La4GeTe3 (I4/mmm) / r2SCAN+rVV10 / density of states at the Fermi level 0.44 per eV per atom
CoPt9Ga2 (No. 123) / r²SCAN / density of states at the Fermi level 0.71 per eV per atom
Nb2VSe4 (No. 12) / r²SCAN / density of states at the Fermi level 0.31 per eV per atom
SrCaCuSi3 (No. 69) / r²SCAN / density of states at the Fermi level 0.13 per eV per atom
Mg4AuZn (No. 97) / r²SCAN / density of states at the Fermi level 0.30 per eV per atom
NiPd2Zn (I4/mmm) / r²SCAN / density of states at the Fermi level 0.94 per eV per atom
BaAg2Al3 (No. 191) / r²SCAN / density of states at the Fermi level 0.32 per eV per atom
LaRuB2 (No. 63) / r²SCAN / density of states at the Fermi level 0.43 per eV per atom
Y6Pd13Ga4 (Im-3m) / r²SCAN / density of states at the Fermi level 0.41 per eV per atom
ScZr2 (No. 15) / r²SCAN / density of states at the Fermi level 0.93 per eV per atom
ScCr2S4 (Imma) / r²SCAN / density of states at the Fermi level 0.36 per eV per atom
TiIrP (No. 11) / r²SCAN / density of states at the Fermi level 0.35 per eV per atom
Sr4Pt2Ag (No. 8) / r²SCAN / density of states at the Fermi level 0.34 per eV per atom
La2ScRh4Si3 (No. 115) / r²SCAN / density of states at the Fermi level 0.52 per eV per atom
MnCrTe4 (P2/m) / r2SCAN+rVV10 / density of states at the Fermi level 0.32 per eV per atom
TaNi2Cu (No. 139) / r²SCAN / density of states at the Fermi level 0.58 per eV per atom
Mg4Ga3 (P63/m) / r²SCAN / density of states at the Fermi level 0.37 per eV per atom
Mg3Zr4 (No. 176) / r²SCAN / density of states at the Fermi level 0.79 per eV per atom
La4Sb2PSe (No. 10) / r2SCAN+rVV10 / density of states at the Fermi level 0.29 per eV per atom
Y2NiZnSi2 (No. 25) / r²SCAN / density of states at the Fermi level 0.52 per eV per atom
Nb3SiB (No. 63) / r²SCAN / density of states at the Fermi level 0.31 per eV per atom
ScPdZnIn (F-43m) / r²SCAN / density of states at the Fermi level 0.40 per eV per atom
EuPtSn (No. 62) / r²SCAN / density of states at the Fermi level 0.69 per eV per atom
Ti4ZnC2S (No. 187) / r²SCAN / density of states at the Fermi level 0.37 per eV per atom
Hf2Zn2In (Cmmm) / r²SCAN / density of states at the Fermi level 0.38 per eV per atom
NdRh3Si2 (No. 191) / r²SCAN / density of states at the Fermi level 0.24 per eV per atom
YZrNbN3 (No. 11) / r²SCAN / density of states at the Fermi level 0.29 per eV per atom
Ti4FeRh3 (No. 123) / r²SCAN / density of states at the Fermi level 0.76 per eV per atom
ZrTe2 (R-3m) / r2SCAN+rVV10 / density of states at the Fermi level 0.19 per eV per atom
La5SiBi2 (No. 62) / r2SCAN+rVV10 / density of states at the Fermi level 0.64 per eV per atom
CuNb4Se8 (No. 12) / r2SCAN+rVV10 / density of states at the Fermi level 0.47 per eV per atom
TiCo2 (No. 194) / r²SCAN / density of states at the Fermi level 1.09 per eV per atom